Calculations on tetragonal Mn₂FeSi [P4/mmm, #123] with DFT-LDA yield a density of states within about 0.2 eV of the Fermi level of 0.885 states/eV per atom, a mean Fermi velocity of 2.350 10⁵ m/s, a spin polarisation near the Fermi level of 19.77 %, a largest spin moment on one atom of 1.760 μB, a magnetocrystalline anisotropy (positive for an easy axis) of 0.015 meV/atom and a magnetocrystalline anisotropy per volume (positive for an easy axis) of 0.212 MJ/m³.